Simulation summary

LDA predicts that RuIrNi2Si8 (P4/mmm) has an electronic DOS in a window of about ±0.4 eV centered on the Fermi energy of 0.277 states/eV per atom.
r2SCAN+SOC gives In4GaN5 (I-4) a V/N of 14.6 Å3/atom.
WC predicts that MgHg2TeSSe (P21) has a hole effective mass mh* harmonically averaged over directions of 0.159 m₀.
LDA predicts that K2NiF4-type barium orthostannate (+4.5% shear, axes [001] and [100]) has a calculated min. direct gap of 2.951 eV.
HSE06 predicts that ordered ZrTe0.25S0.75 (Pmm2) has a bulk modulus B of 129 GPa.
HSEsol predicts that CuInSb (P21/m) has an electronic DOS in a window of about ±0.2 eV centered on the Fermi energy of 0.339 states/eV per atom.
HSE06 gives Ga5N2As3 (I-4m2) a calculated electronic band gap of 0.77 eV.
HISS predicts that Mo2CoB2 (Immm) (-0.5% biaxial strain in the (001) plane) has an electronic DOS in a window of about ±0.2 eV centered on the Fermi energy of 0.383 states/eV per atom, an energy relative to the unstrained structure of 1.157 meV per atom and a mean in-plane stress σ∥ (positive = tensile) of -3.767 GPa.
SG4 gives Rb2AuBi (Cmcm) a V/N of 38.4 Å3/atom.
MACE-MPA-0 (machine-learned potential) predicts that ordered GaAs0.5Sb0.5 (I-42d) has an E_f of -0.24 eV per atom.
r2SCAN predicts that TiSi6C7 (R3m) has a calculated density of 3.327 g cm⁻³, a mean nearest-neighbour distance of 1.897 Å, a unit cell dimension a of 3.105 Å, a cell parameter along the c axis of 53.89 Å and an average Ti-site bond length (4 nearest neighbors) of 2.001 Å.
PBEsol gives Ga7P2N4Sb (R3m) an E_f of -0.18 eV per atom.
vdW-DF-cx gives AuAgBi4 (P4/mmm) a V/N of 29.1 Å3/atom.
LDA gives In4Al4NAs7 (R3m) (remark: doubtful: it includes the strain energy of another functional's geometry) an E_f of -0.29 eV per atom.
r2SCAN gives ordered Sb0.5As2.5Ga2 (R3m) a calculated electronic band gap of 0.00 eV.
OFR2 predicts that zinc-blende BeS (F-43m) (+1% biaxial strain in the (110) plane) has a V/N of 14.6 Å3/atom.